Simulation summary

We ran LC-ωPBE-D3(BJ)/SMD//B3LYP-D4 on H3PO4-mediated Mo–O bond scission in the MoO3 model cluster MoO2(OH)-OMoO2OH in water (3 extra explicit H2O, [etchant] = 1 M, incoming ligand coordinates to the metal first) (remark: this method missed its lab check; the change with temperature is unreliable; the metal has fewer neighbors than in many solids, so may react far more easily than its film; the metal may hold too few waters; ωB97M-V's barriers on metals are below measured ones; forms with a further bridge, which can be much lower, were left out) and found that its common logarithm of the transition-state theory (TST) rate per bond per second in 1 molar etchant at 80 °C is 7.9 and its common logarithm of the transition-state theory (TST) rate per bond per second in 1 molar etchant at 160 °C is 6.7.
When gaseous RuF2(CO)⁺ (quartet, cation of: carbonyldifluororuthenium) is calculated with ωB97X-D3(BJ), the Ru–F distance (center to ligand) is 1.804 Å, the d(Ru–C) is 2.009 Å, the ∠C–Ru–F is 95 ° and the F–Ru–F angle is 170 °.
When Ta-site Ti in amorphous TaC (site average) is calculated with r²SCAN (remark: not checked against measurements; a learned potential made the glass), the substitutional formation energy referenced to bulk Ti and bulk Ta is -0.55 eV.
When B on Si's site next to interstitial Co in diamond cubic Si (space group Fd-3m) (charge 0, spin 1, about C3v symmetry, nucleus: Si with 4 Si at 2.36 to 2.41 Å and 1 Co at 2.44 Å, 2.44 Å from the atom with the most spin, mean of 3 alike) is calculated with HSE (remark: the isotropic part lacks core polarization), the Si-29 contact hyperfine constant is -7.16 MHz and the ²⁹Si anisotropic HFCC A_aniso (A∥ = A_iso + 2A_aniso) is 1.01 MHz.
When gaseous SnMe(NMe2)3⁻ (doublet, anion of: tris(dimethylamido)(methyl)tin) is calculated with ωB97X-D3(BJ), the lowest spin population (Hirshfeld) on an individual dimethylamide ligand is 0.02 and the highest dimethylamido-group spin population (Hirshfeld) is 0.26.
When a Pca2_1 HfO2 (011) slab in vacuum (12 cation layers) (P ∥ c, 3 H2O(ads) per face and 1 H⁺ transferred (+ face → − face) per 37 Å² cell) is calculated with r2SCAN+rVV10 (remark: not checked against measurements), the effective co-ordination number of cation layer 1, counting inwards from the face with positive bound polarisation charge is 6.4, the effective co-ordination number of cation layer 2, counting inwards from the face with positive bound polarisation charge is 6.9, the effective co-ordination number of cation layer 3, counting inwards from the face with positive bound polarisation charge is 6.8, the effective co-ordination number of cation layer 4, counting inwards from the face with positive bound polarisation charge is 6.8, the effective co-ordination number of cation layer 5, counting inwards from the face with positive bound polarisation charge is 6.8 and the effective co-ordination number of cation layer 6, counting inwards from the face with positive bound polarisation charge is 6.8.
When the gas-phase dissociation PMe2(NCO) → PMe2 + NCO is calculated with B2GP-PLYP-D3(BJ)//ωB97X-D3(BJ) (remark: not checked against measurements), the BDE(0 K) is 3.95 eV.
We ran RPBE ΔSCF on r2SCAN+rVV10 geometries on a Cl atom (bonded to 3 Mo of the surface; one of 3 alike) of the adsorbed product of the step MoCl3* → MoCl2* + Cl* (earlier: MoCl5 dissociates at its bond to Cl, then the fragment gives Cl to the face) on bare (110)-oriented molybdenum surface (adsorption density 0.89 nm⁻²) (remark: its lab check passed, but had no case like this; the product may have lower forms) and found that its binding energy Eb of the chlorine 2p3/2 level with respect to the Fermi energy after calibration to one experimental line is 199.36 eV.
When CH3CH(CH2)CH3 adsorbate on Al3Ta(110), Al-terminated is calculated with RPBE//rev-vdW-DF2 (remark: the same calculation in rev-vdW-DF2 missed its lab check), the formation energy with CH4(g) and H2(g) as reference states is 3.12 eV.
We ran r2SCAN with semicore states on an O atom (bonded to 1 In and 3 Zn at 1.99 to 2.11 Å) in amorphous multicomponent oxide with In, Ga and Zn cations in a mole ratio of 5:1:6 (sample 4, generated by quenching, no defect introduced) (remark: such values missed their lab check; a learned potential made the glass) and found that its C_Q(¹⁷O) is -2.45 MHz.
We ran r²SCAN on TlCu4Se3 (space group P4/mmm, #123) (r2SCAN-optimized geometry) and found that its a-axis ρ₀λ figure of merit in the constant-mean-free-path approximation is 23.3 ×10⁻¹⁶ Ω m², its (ρ₀λ)_c, constant mean free path is 123 ×10⁻¹⁶ Ω m² and its resistivity-mean free path product ρλ in the constant-λ approximation (from the orientationally averaged conductivity) is 31.9 ×10⁻¹⁶ Ω m².
We ran r2SCAN+rVV10//rev-vdW-DF2 on the reaction Ir(acac)3* → Ir(CH3C(O)CC(CH3)O)(acac)2* + H* on Ir(111) precovered with 15.5 Si per nm² (1.61 nm² cell, acac: acetylacetonate) (remark: the same calculation in rev-vdW-DF2 missed its lab check on clean surfaces' barriers; an adsorbed state may be short-lived) and found that its Ea of the reverse step, with the products adsorbed apart as the reference is 3.11 eV.